DFT results

At the DFT-r2SCAN level, Ni4Pt3Co3Fe2 (space group P-1, #2) shows a net magnetization of 1.32 μ_B/atom.

At the DFT-PBEsol level, Co2Pt (space group Pnma) shows a net magnetization of 1.29 μ_B/atom.

According to HISS, a (101)-oriented Fe2RuZr3 surface (space group P4/mmm, #123) (film thickness 9.0 Å) has a net magnetization of 0.50 μ_B/atom.

According to DFT-r2SCAN, YFe4Ge2 (space group P42/mnm) has a net magnetization of 1.29 μ_B/atom.

At the DFT (LDA) level, NaLiNiO2 (space group P3m1) shows a net magnetization of 0.40 μ_B/atom.

At the DFT (LDA) level, a (101)-oriented CoYSb2 surface (space group P4/nmm, #129) (film thickness 7.8 Å) shows a net magnetization of 0.09 μ_B/atom.

At the DFT-r2SCAN level, a (100)-oriented MnCaAsH surface (space group P4/nmm, #129) (film thickness 7.6 Å) shows a net magnetization of 1.15 μ_B/atom.

According to r2SCAN+rVV10, a (110)-oriented NiK2O2 surface (space group I4/mmm, #139) (film thickness 8.3 Å) has a net magnetization of 0.40 μ_B/atom.

At the DFT-PBEsol level, GaAl3Ni10Mn2 (space group Amm2, #38) shows a net magnetization of 0.50 μ_B/atom.

At the DFT (LDA) level, AlCu3Ti2 (space group Cmmm, #65) shows a net magnetization of 0.12 μ_B/atom.

At the optPBE-vdW level, a (100)-oriented In2Ni9La surface (space group P4/mbm, #127) (film thickness 4.1 Å) shows a net magnetization of 0.25 μ_B/atom.

At the DFT-PBEsol level, BaMnRuP2 (space group I-4m2) shows a net magnetization of 0.31 μ_B/atom.